SevenNet-l3i5 (machine-learned potential) run on AlHf6As2 (P-62m, no. 189) finished: lowest optical phonon at the zone centre (negative if imaginary) = 55.69 cm⁻¹
PET-OMat-S (machine-learned potential) run on CoRhCaP2 (I-4m2, no. 119) finished: lowest optical phonon at the zone centre (negative if imaginary) = 136.1 cm⁻¹
GGA-PBEsol run on Zn2MgS2Te (Imm2, no. 44) finished: lowest optical phonon at the zone centre (negative if imaginary) = 54.15 cm⁻¹
GGA-PBEsol run on Pt2CoFe (Cm, no. 8) finished: lowest optical phonon at the zone centre (negative if imaginary) = 89.77 cm⁻¹
PET-MAD-S 1.6+D3(BJ) (machine-learned potential) run on HfCu2S3 (C2/m, no. 12) finished: lowest optical phonon at the zone centre (negative if imaginary) = -42.06 cm⁻¹
PET-OMat-S (machine-learned potential) run on Co2Fe3Mn (Cmmm, no. 65) finished: lowest optical phonon at the zone centre (negative if imaginary) = 138.9 cm⁻¹
SevenNet-0 (machine-learned potential) run on InZnSr4 (P4/mmm, no. 123) finished: lowest optical phonon at the zone centre (negative if imaginary) = 19.27 cm⁻¹
PET-OMAD-S (machine-learned potential) run on PdIrRu (P3m1, no. 156) finished: lowest optical phonon at the zone centre (negative if imaginary) = 58.64 cm⁻¹
GGA-PBEsol run on GaPdY2 (P4/mmm, no. 123) finished: lowest optical phonon at the zone centre (negative if imaginary) = 82.42 cm⁻¹
PET-OMat-S (machine-learned potential) run on SnPb2Mg2S5 (R3m, no. 160) finished: lowest optical phonon at the zone centre (negative if imaginary) = 34.52 cm⁻¹
PET-MAD-S 1.6 (machine-learned potential) run on Sc5Cu4Al (P4/mmm) finished: lowest optical phonon at the zone centre (negative if imaginary) = 61.33 cm⁻¹
BEEF-vdW run on strontium tellurate (P2/c, no. 13) finished: lowest optical phonon at the zone centre (negative if imaginary) = 54.06 cm⁻¹
GGA-PBEsol run on Sc2Pd2Ge3 (Cmcm) finished: lowest optical phonon at the zone centre (negative if imaginary) = 51.47 cm⁻¹
MACE-MPA-0 (machine-learned potential) run on HgCdMgTe3 (Cm, no. 8) finished: lowest optical phonon at the zone centre (negative if imaginary) = 29.61 cm⁻¹
PET-OMat-S (machine-learned potential) run on Bi3Ca2 (C2/m, no. 12) finished: lowest optical phonon at the zone centre (negative if imaginary) = 29.22 cm⁻¹
GGA-PBEsol run on AgZr2Sc2 (I4/mmm, no. 139) finished: lowest optical phonon at the zone centre (negative if imaginary) = 79.92 cm⁻¹
PET-MAD-S 1.6 (machine-learned potential) run on Rh3V2 (Immm, no. 71) finished: lowest optical phonon at the zone centre (negative if imaginary) = 76.72 cm⁻¹
GGA-PBEsol run on CsClF6 (R-3) finished: lowest optical phonon at the zone centre (negative if imaginary) = 36.89 cm⁻¹
r²SCAN run on NiPt2Ru3 (P3m1, no. 156) finished: lowest optical phonon at the zone centre (negative if imaginary) = 58.76 cm⁻¹
GGA-PBEsol run on BaLaNO (R3m) finished: lowest optical phonon at the zone centre (negative if imaginary) = 52.32 cm⁻¹
GGA-PBEsol run on Pd2La2Te (P4/mbm, no. 127) finished: lowest optical phonon at the zone centre (negative if imaginary) = 45.14 cm⁻¹
PET-OMat-S (machine-learned potential) run on Ga2Rh4La3 (C2/m, no. 12) finished: lowest optical phonon at the zone centre (negative if imaginary) = 53.82 cm⁻¹
PET-OMAD-S (machine-learned potential) run on W6Ti (R-3, no. 148) finished: lowest optical phonon at the zone centre (negative if imaginary) = 126.9 cm⁻¹
GGA-PBEsol run on CuPt6Co5 (Cmmm, no. 65) finished: lowest optical phonon at the zone centre (negative if imaginary) = 82.88 cm⁻¹
GGA-PBEsol run on Ge2HfTiO6 (R3m, no. 160) finished: lowest optical phonon at the zone centre (negative if imaginary) = 82.60 cm⁻¹
SevenNet-0+D3(BJ) (machine-learned potential) run on Pd2GeO6 (C2/m, no. 12) finished: lowest optical phonon at the zone centre (negative if imaginary) = 74.68 cm⁻¹
GGA-PBEsol run on TiY5N6 (C2/m, no. 12) finished: lowest optical phonon at the zone centre (negative if imaginary) = 50.13 cm⁻¹
GGA-PBEsol run on InFeZr2 (P4/mmm, no. 123) finished: lowest optical phonon at the zone centre (negative if imaginary) = 80.62 cm⁻¹
PET-MAD-S 1.6+D3(BJ) (machine-learned potential) run on AsP5 (Cm, no. 8) finished: lowest optical phonon at the zone centre (negative if imaginary) = 79.86 cm⁻¹
PET-OMat-S (machine-learned potential) run on Y4NbN5 (I4) finished: lowest optical phonon at the zone centre (negative if imaginary) = 50.45 cm⁻¹
GGA-PBEsol run on AlPd6Ba2Sb (R-3m, no. 166) finished: lowest optical phonon at the zone centre (negative if imaginary) = 12.76 cm⁻¹
GGA-PBEsol run on Pt2RhB (Pmmn, no. 59) finished: lowest optical phonon at the zone centre (negative if imaginary) = 43.81 cm⁻¹